With PET-OMat-S (machine-learned potential), we obtain for monoclinic IrPt3Al4 (Pm) a lowest zone-center optical phonon frequency (negative if imaginary) of 70.52 1/cm. Calculations on monoclinic Ta5TiN3 (Cm) with MACE-MPA-0 (machine-learned potential) yield a lowest zone-center optical phonon frequency (negative if imaginary) of 98.48 1/cm. With PBE+D3, we obtain for InBNP (P3m1) (at 8 GPa) a lowest zone-center optical phonon frequency (negative if imaginary) of 126.3 1/cm. With DFT (PBE), we obtain for tetragonal Ba3ZnP2S (P4/mmm) (under an applied pressure of 0.5 GPa) a lowest zone-center optical phonon frequency (negative if imaginary) of 31.05 1/cm.